DFT results

- tetragonal VMoO$_5$ (vanadyl molybdate) (I4mm, No. 107), at 5 GPa: r2SCAN meta-GGA average DOS within approximately ±0.2 eV of the Fermi level 0.274 states/eV per atom
- Sn3Se4Te2 (P-3m1): rev-vdW-DF2 average DOS within approximately ±0.2 eV of the Fermi level 0.277 states/eV per atom
- trigonal CSi$_5$ (P3m1, No. 156): GGA-PBEsol average DOS within approximately ±0.2 eV of the Fermi level 0.131 states/eV per atom
- Co4GeSi (P-6m2): GGA-PBE average DOS within approximately ±0.2 eV of the Fermi level 1.023 states/eV per atom
- monoclinic W$_4$FeNiB$_4$ (C2/m, No. 12), biaxial ε$_∥$ = +3%, (100) plane: GGA-PBE average DOS within approximately ±0.2 eV of the Fermi level 0.410 states/eV per atom
- A7 antimony, uniaxial [11$\bar{2}$0] strain of -1%: MS2 (remark: doubtful) average DOS within approximately ±0.2 eV of the Fermi level 0.120 states/eV per atom
- α-LiBi, at 2 GPa: GGA-PBE (remark: doubtful) average DOS within approximately ±0.2 eV of the Fermi level 0.307 states/eV per atom
- ScRuP (P-62m), +1% biaxial strain in the (0001) plane: DFT-LDA average DOS within approximately ±0.2 eV of the Fermi level 0.342 states/eV per atom
- hexagonal ZrSe (P6$_3$/mmc, No. 194): GGA-PBE average DOS within approximately ±0.2 eV of the Fermi level 0.337 states/eV per atom, Fermi velocity averaged over the Fermi surface 4.354 10⁵ m/s
- monoclinic Fe$_5$Ni$_2$Pt (Pm, No. 6), at 6 GPa: r2SCAN meta-GGA average DOS within approximately ±0.2 eV of the Fermi level 0.786 states/eV per atom, DOS spin polarization near E$_F$ -67.73 %, maximum atom-resolved spin moment 2.936 μ_B
- rhombohedral BiRuO$_3$ (R3c, No. 161), biaxial ε$_∥$ = +2%, (0001) plane: GGA-PBEsol average DOS within approximately ±0.2 eV of the Fermi level 0.631 states/eV per atom, strain energy 10.47 meV per atom, half-trace of the in-plane stress tensor (compression negative) 7.260 GPa
- W$_2$NbS$_5$Se, free-standing 2D crystal: DFT-LDA average DOS within approximately ±0.2 eV of the Fermi level 0.353 states/eV per atom
- tetragonal RuCuNi (I4mm, No. 107): GGA-PBEsol average DOS within approximately ±0.2 eV of the Fermi level 1.222 states/eV per atom, Fermi velocity averaged over the Fermi surface 2.850 10⁵ m/s, intraband plasma frequency ω$_p$ (isotropic average) 5.536 eV, ħω_p,ab 5.928 eV, unscreened plasma frequency along c 4.655 eV, directionally averaged resistivity–mean free path product 6.005 10⁻¹⁶ Ω m²
- cubic TiRh$_3$ (Pm$\bar{3}$m, No. 221): LAK average DOS within approximately ±0.2 eV of the Fermi level 0.845 states/eV per atom, Fermi velocity averaged over the Fermi surface 4.288 10⁵ m/s
- SnReS$_2$Se$_2$, free-standing 2D crystal: WC average DOS within approximately ±0.2 eV of the Fermi level 0.337 states/eV per atom
- monoclinic PtPdNi$_2$Si$_4$ (Pm, No. 6): DFT-LDA average DOS within approximately ±0.2 eV of the Fermi level 0.248 states/eV per atom
- cubic LiAg$_2$Al (Fm$\bar{3}$m, No. 225): GGA-PBE average DOS within approximately ±0.2 eV of the Fermi level 0.278 states/eV per atom, Fermi velocity averaged over the Fermi surface 12.03 10⁵ m/s
- NiAs-type chromium monotelluride: r2SCAN meta-GGA (remark: not the ground state) average DOS within approximately ±0.2 eV of the Fermi level 1.171 states/eV per atom, Fermi velocity averaged over the Fermi surface 3.044 10⁵ m/s, maximum atom-resolved spin moment 3.651 μ_B; vs measured: ordered moment = 2.45 μB (NiAs type, for Cr)
- hcp Ir (P63/mmc), -2% biaxial strain in the (0001) plane: r2SCAN meta-GGA average DOS within approximately ±0.2 eV of the Fermi level 1.090 states/eV per atom, strain energy 24.96 meV per atom, half-trace of the in-plane stress tensor (compression negative) -14.32 GPa
- Sn7Si (Cm), -1.5% biaxial strain in the (001) plane: GGA-PBEsol average DOS within approximately ±0.2 eV of the Fermi level 0.077 states/eV per atom, strain energy 3.857 meV per atom, half-trace of the in-plane stress tensor (compression negative) -1.273 GPa
- monoclinic Ti$_4$Si$_3$Ge (P2/m, No. 10), biaxial ε$_∥$ = +1.2%, (001) plane: r2SCAN meta-GGA average DOS within approximately ±0.2 eV of the Fermi level 0.476 states/eV per atom
- orthorhombic Ti$_2$SiGe (Pmmm, No. 47), ε$_{biax}$ = +1% in the (001) plane, all other strains zero: PBE+SOC average DOS within approximately ±0.2 eV of the Fermi level 0.612 states/eV per atom
- hexagonal SiC (silicon carbide) (P$\bar{6}$m2, No. 187): GGA-PBE average DOS within approximately ±0.2 eV of the Fermi level 0.290 states/eV per atom, Fermi velocity averaged over the Fermi surface 10.66 10⁵ m/s
- orthorhombic Ag$_3$Cu$_2$NiSn$_2$ (Amm2, No. 38): DFT-LDA average DOS within approximately ±0.2 eV of the Fermi level 0.410 states/eV per atom
- Ti2InN (P63/mmc), -2.25% uniaxial strain along [11-20]: GGA-PBEsol average DOS within approximately ±0.2 eV of the Fermi level 0.503 states/eV per atom, strain energy 5.165 meV per atom, σ$_{uniaxial}$ (tensile > 0) -5.487 GPa
- tetragonal Pt$_2$In$_3$Ga (P$\bar{4}$m2, No. 115), uniaxial [100] strain of +1%: GGA-PBE average DOS within approximately ±0.2 eV of the Fermi level 0.412 states/eV per atom, strain energy 0.420 meV per atom, σ$_{uniaxial}$ (tensile > 0) 0.572 GPa
- orthorhombic VTa$_2$Si$_6$ (Fmmm, No. 69): LAK average DOS within approximately ±0.2 eV of the Fermi level 0.306 states/eV per atom
- orthorhombic PtPdSi$_2$ (Pmn2$_1$, No. 31), biaxial ε$_∥$ = +2.4%, (100) plane: GGA-PBEsol average DOS within approximately ±0.2 eV of the Fermi level 0.256 states/eV per atom, strain energy 10.38 meV per atom, half-trace of the in-plane stress tensor (compression negative) 4.497 GPa
- hexagonal Hg$_6$PAs (P$\bar{6}$m2, No. 187): DFT-LDA average DOS within approximately ±0.2 eV of the Fermi level 0.337 states/eV per atom
- orthorhombic TiW$_4$ (Fmmm, No. 69), ε$_{biax}$ = +1.6% in the (001) plane, all other strains zero: GGA-PBE average DOS within approximately ±0.2 eV of the Fermi level 0.698 states/eV per atom, strain energy 15.44 meV per atom, half-trace of the in-plane stress tensor (compression negative) 9.063 GPa
- monoclinic In$_2$GaBSb$_4$ (Pm, No. 6): TPSS average DOS within approximately ±0.2 eV of the Fermi level 0.057 states/eV per atom
- B2 nickel monoaluminide (Pm$\bar{3}$m, No. 221), uniaxial [111] strain of +2%: GGA-PBEsol average DOS within approximately ±0.2 eV of the Fermi level 0.409 states/eV per atom, Fermi velocity averaged over the Fermi surface 7.407 10⁵ m/s, strain energy 4.133 meV per atom, σ$_{uniaxial}$ (tensile > 0) 5.610 GPa